Computed values

| compound | space group | system | functional | remark | result |
|---|---|---|---|---|---|
| Sr2Ni4AlGe3 | P-4m2 | neutral Al-on-Ni antisite (site 2 of 3), 30-atom cell | r2SCAN | - | N(E) within ~0.4 eV of EF 0.608 states/eV per atom |
| Mg₁₄NbBi | P6̄m2, No. 187 | neutral Mg vacancy (next to 1 Bi, 10 Mg and 1 Nb), supercell of 48 atoms | vdW-DF2 | - | N(E) within ~0.4 eV of EF 0.495 states/eV per atom |
| La8AsP3Te4 | R-3m | neutral La vacancy (next to 3 P and 3 Te), 32-atom cell | r2SCAN | - | mean outward relaxation of the nearest neighbours around the defect 0.056 Å; maximum atomic displacement in the host lattice 0.137 Å |
| FeRhSe₂ | P4̄m2, No. 115 | sheet, 2 monolayers | r2SCAN-L | - | work function 4.1 eV |
| EuOBr | P4/nmm | (100) surface, 9.9 Å film | HSE06 | doubtful: it includes the strain energy of another functional's geometry | E_surf 0.8 J/m² |
| Ba4SO3 | P-43m | - | AM05 | - | E_f -2.4 eV per atom |
| V₄MoCr₃ | Pmmm, No. 47 | neutral Cr-on-Mo antisite, supercell of 32 atoms | HSE06 | - | N(E) within ~0.4 eV of EF 0.791 states/eV per atom |
| scheelite-type CsTcO₄ | I4₁/a, No. 88 | (001) surface plane, d_slab = 13.9 Å | rSCAN | - | ionisation energy 7.7 eV |
| Ba₂SrCaSe₄ | P2/m, No. 10 | neutral Ba self-interstitial, supercell of 32 atoms | r2SCAN+D3(BJ) | doubtful: the moment doesn't fit the electron count, so bands are partly filled on this k-mesh | net magnetic moment of the simulation cell (spin only) 0.833 μ_B; largest local spin magnetic moment μ_spin 0.128 μ_B |
| NaTl₂AlF₆ | Fm3̄m, No. 225 | (110) surface plane, d_slab = 5.9 Å | HSEsol+SOC | - | calculated minimum direct band gap 5.284 eV |
| InB₃N₄ | P3m1, No. 156 | (112̄0) surface plane, d_slab = 6.9 Å | HSE12s | doubtful: this k-mesh is coarse for a metal | electron affinity χ 4.2 eV |
| CdCoC₂O₆ | R3̄, No. 148 | neutral Cd-on-Co antisite, supercell of 40 atoms | HSE06 | - | calculated energy separation between the highest filled and lowest empty states 4.392 eV; net magnetic moment of the simulation cell (spin only) 9 μ_B; largest local spin magnetic moment μ_spin 2.705 μ_B |